Simulation summary

ScInN2 (Pmmn), Mg substituting for Sc, 25% Mg; DFT-LDA; lattice constant a: 3.207 Å; lattice constant b: 4.538 Å; lattice constant c: 6.330 Å; mean distance from the doped site to its 6 nearest neighbours: 2.255 Å; change in volume per atom: -0.748 %
monoclinic Pb₂CdHg₃Se₂Te₄ (Cm, monoclinic); PBE0 (remark: doubtful: it includes the strain energy of another functional's geometry); energy of mixing from PbCd2SeTe2 and PbHg2SeTe2 in the Cm structure: 4.021 meV/atom
orthorhombic mercury zinc telluride (Hg₂ZnTe₃) (Imm2, orthorhombic), (010) surface, 20.6 Å film; PBEsol+D3; surface energy: 0.36 J/m²
(111) pyrite-type magnesium ditelluride surface (Pa3̄, cubic), 4.1 Å film; revPBE+D3(BJ); calculated band gap: 0.00 eV